Sn6Se11S (Cm); r2SCAN+D3(BJ); average distance from S to its 3 nearest neighbors: 2.610 Å; average distance from Se to its 3 nearest neighbors: 2.709 Å